Calculated properties

compound, space group, system, method, remark, ¹³C hyperfine tensor eigenvalue with the smallest absolute value [MHz], ¹³C hyperfine principal value A2 (intermediate in magnitude) [MHz], largest-magnitude principal value of the ¹³C hyperfine tensor [MHz], part of the ¹³C hyperfine constant a_iso due to core-electron spin polarization [MHz]
cubic C, Fd3̄m, "Au substitutional, charge -2, spin 1/2, about Cs symmetry, nucleus: C with 4 C at 1.52 to 1.55 Å, 2.32 Å from the atom with the most spin, mean of 2 alike", HSE06, -, 29.6, 29.7, 38.3, -2.41
3C-SiC, F4̄3m, "Si-site Mn, 3C polytype, charge -2, spin 5/2, about Td symmetry, nucleus: C with 4 Si at 1.88 to 1.90 Å, 3.61 Å from the atom with the most spin, mean of 12 alike", HSE06, -, -0.27, -0.29, 0.85, -0.05
hexagonal BN, -, "Be–C complex (Be_B–C_N), at the measured lattice, charge 0, spin 1, about C2v symmetry, nucleus: C with 2 B at 1.50 Å and 1 Be at 1.76 Å, part of the defect and with the most spin", HSE06, the ground state is unsure, -33.5, 62.1, 70.5, -74.2